the Hg-Pd-Cu compound HgPd<sub>2</sub>Cu<sub>3</sub> (space group P-3m1) was studied in PBEsol, where its DOS near E<sub>F</sub> (about ±0.4 eV) equals 0.354 states/eV per atom and its Γ-point frequency of the computational cell's topmost phonon branch equals 209.5 cm-1.

the Mg-Zn-Al compound MgZn<sub>2</sub>Al<sub>3</sub> (space group P2/m) was studied in HSE06, where its DOS near E<sub>F</sub> (about ±0.4 eV) equals 0.298 states/eV per atom.

Sc<sub>6</sub>In<sub>3</sub>P<sub>2</sub>N (space group C2/m) was studied in PBEsol, where its DOS near E<sub>F</sub> (about ±0.4 eV) equals 0.521 states/eV per atom, its G<sub>H</sub> equals 43.67 GPa, its isotropic Young's modulus in the Voigt–Reuss–Hill (VRH) scheme equals 110.8 GPa, its Γ-point frequency of the computational cell's topmost phonon branch equals 408.0 cm-1, its energy relative to the composition-weighted average of Sc<sub>2</sub>InN and Sc<sub>2</sub>InP in their R-3m forms equals 38.99 meV atom⁻¹ and its Hill-averaged Poisson ratio equals 0.269.

Within MS-B86bl, the zirconium niobium ruthenium nitride ZrNbRuN<sub>3</sub> (space group P6<sub>3</sub>22) is found to have a DOS near E<sub>F</sub> (about ±0.4 eV) of 0.535 states/eV per atom.

Ca3Y2ScPt6 (space group C2) was studied in HSE06, where its DOS near E<sub>F</sub> (about ±0.4 eV) equals 0.373 states/eV per atom and its energy relative to the composition-weighted average of CaYPt<sub>2</sub> and CaScPt<sub>2</sub> in their Amm2 forms equals 3.465 meV atom⁻¹.

Within rSCAN, beta-brass (CuZn) (space group Pm-3m) is found to have a DOS near E<sub>F</sub> (about ±0.4 eV) of 0.236 states/eV per atom.

Within rMS-RPBEl, TaZr<sub>2</sub>Si<sub>3</sub>C<sub>6</sub> (space group P3m1) (remark: doubtful: the average over energy may be far from the value at the Fermi level itself, and can even change the other way) is found to have a DOS near E<sub>F</sub> (about ±0.4 eV) of 0.234 states/eV per atom.

the molybdenum zirconium selenide Mo<sub>3</sub>ZrSe<sub>8</sub> (space group P-3m1) (at the lattice parameters of Hf<sub>3</sub>ZrSe<sub>8</sub>) was studied in HSE06, where its DOS near E<sub>F</sub> (about ±0.4 eV) equals 0.391 states/eV per atom, its spin polarization P close to the Fermi level equals 95.58 % and its highest spin moment of any atom equals 2.092 Bohr magnetons.

Al<sub>3</sub>GaP<sub>2</sub>N<sub>2</sub> (space group I4/mmm) was studied in r2SCAN, where its DOS near E<sub>F</sub> (about ±0.4 eV) equals 0.227 states/eV per atom and its Γ-point frequency of the computational cell's topmost phonon branch equals 523.5 cm-1.

Sr3Ag2Zn (space group P2/m) was studied in BEEF-vdW, where its DOS near E<sub>F</sub> (about ±0.4 eV) equals 0.760 states/eV per atom.

the Ta-V-Ir-Al compound TaVIr<sub>6</sub>Al<sub>4</sub> (space group I4/mmm) (uniaxially strained by +2.4% along [001]) was studied in vdW-DF-cx, where its DOS near E<sub>F</sub> (about ±0.4 eV) equals 0.384 states/eV per atom.

ZrTi3Ta4Si4 (space group I4mm) was studied in HSE06, where its DOS near E<sub>F</sub> (about ±0.4 eV) equals 0.366 states/eV per atom, its Γ-point frequency of the computational cell's topmost phonon branch equals 413.1 cm-1 and its energy relative to the composition-weighted average of ZrTaSi and TiTaSi in their P4/nmm forms equals 14.89 meV atom⁻¹.

Within BEEF-vdW, CaMgAgAuZn (space group C2221) is found to have a DOS near E<sub>F</sub> (about ±0.4 eV) of 0.462 states/eV per atom and an energy relative to the composition-weighted average of CaMgAu<sub>2</sub>Zn and CaMgAg<sub>2</sub>Zn in their I-4m2 forms of -1.933 meV atom⁻¹.

Within AM05, Sr<sub>2</sub>Mg<sub>4</sub>Pt<sub>2</sub>SnPb (space group Amm2) is found to have a DOS near E<sub>F</sub> (about ±0.4 eV) of 0.546 states/eV per atom.

Mg2CoCu3 (space group R-3m) was studied in r2SCAN, where its DOS near E<sub>F</sub> (about ±0.4 eV) equals 0.848 states/eV per atom and its Γ-point frequency of the computational cell's topmost phonon branch equals 321.6 cm-1.

Within HSE06, Mo<sub>2</sub>GeSi<sub>3</sub> (space group P4/mmm) is found to have a DOS near E<sub>F</sub> (about ±0.4 eV) of 0.064 states/eV per atom.

Sc2PdZn (space group Immm) was studied in LDA, where its DOS near E<sub>F</sub> (about ±0.4 eV) equals 0.788 states/eV per atom.

NbCr2C2N (space group Amm2) was studied in r2SCAN+rVV10, where its DOS near E<sub>F</sub> (about ±0.4 eV) equals 0.352 states/eV per atom.

Within PBEsol, P4Se3O4 (space group Amm2) is found to have a DOS near E<sub>F</sub> (about ±0.4 eV) of 0.273 states/eV per atom.

Li3Ag2HgAt6 (space group P31m) was studied in r2SCAN, where its DOS near E<sub>F</sub> (about ±0.4 eV) equals 0.226 states/eV per atom.

TiMo<sub>3</sub>Se<sub>2</sub>Te<sub>6</sub> (space group P3m1) was studied in HSE06, where its DOS near E<sub>F</sub> (about ±0.4 eV) equals 0.125 states/eV per atom.

Within optB88-vdW, NbSnS4 (space group P2/m) is found to have a DOS near E<sub>F</sub> (about ±0.4 eV) of 0.360 states/eV per atom and a Γ-point frequency of the computational cell's topmost phonon branch of 327.2 cm-1.

Within r2SCAN, the tin lead germanide Sn<sub>8</sub>PbGe (space group P4/m) (remark: doubtful) is found to have a DOS near E<sub>F</sub> (about ±0.4 eV) of 0.419 states/eV per atom.

ZrTiNbPd (space group Cmm2) was studied in r2SCAN, where its DOS near E<sub>F</sub> (about ±0.4 eV) equals 0.915 states/eV per atom and its Γ-point frequency of the computational cell's topmost phonon branch equals 251.6 cm-1.

Within optB88-vdW, the Ba-Sr-Pd-Sn compound Ba<sub>2</sub>SrPd<sub>6</sub>Sn<sub>3</sub> (space group C2/m) is found to have a DOS near E<sub>F</sub> (about ±0.4 eV) of 0.557 states/eV per atom.

Within r2SCAN+D3(BJ)-ATM, the Lu-Sc-Zn-In compound Lu<sub>3</sub>ScZn<sub>2</sub>In<sub>2</sub> (space group I4mm) is found to have a DOS near E<sub>F</sub> (about ±0.4 eV) of 0.556 states/eV per atom and an energy relative to the composition-weighted average of Sc<sub>2</sub>ZnIn and Lu<sub>2</sub>ZnIn in their P4/mmm forms of 3.697 meV atom⁻¹.

Within N12, VNi5 (space group Cmmm) is found to have a DOS near E<sub>F</sub> (about ±0.4 eV) of 1.115 states/eV per atom.

Within PBEsol, NbAgNi4 (space group F-43m) is found to have a DOS near E<sub>F</sub> (about ±0.4 eV) of 0.753 states/eV per atom, a G<sub>H</sub> of 103.4 GPa, an isotropic Young's modulus in the Voigt–Reuss–Hill (VRH) scheme of 268.4 GPa, an elastic stiffness constant C<sub>11</sub> of 335.0 GPa, an elastic stiffness constant C<sub>12</sub> of 164.2 GPa and an elastic stiffness constant C<sub>44</sub> of 117.5 GPa.

Within HSE12s, MgZnY<sub>4</sub>Sc<sub>2</sub>N<sub>2</sub> (space group I4/mmm) is found to have a DOS near E<sub>F</sub> (about ±0.4 eV) of 0.476 states/eV per atom, a G<sub>H</sub> of 63.30 GPa, an isotropic Young's modulus in the Voigt–Reuss–Hill (VRH) scheme of 153.2 GPa, a Γ-point frequency of the computational cell's topmost phonon branch of 525.3 cm-1, a Hill-averaged Poisson ratio of 0.211 and a longitudinal sound speed in the polycrystalline material of 6.204 km/s.

the molybdenum iron silicide MoFe<sub>3</sub>Si<sub>2</sub> (space group P4/mmm) was studied in rev-vdW-DF2, where its DOS near E<sub>F</sub> (about ±0.4 eV) equals 0.635 states/eV per atom.

Within optB88-vdW, VSiGe (space group P3<sub>2</sub>12) is found to have a DOS near E<sub>F</sub> (about ±0.4 eV) of 0.496 states/eV per atom.

the vanadium tantalum germanide VTaGe<sub>4</sub> (space group P-1) was studied in optB88-vdW, where its DOS near E<sub>F</sub> (about ±0.4 eV) equals 0.444 states/eV per atom.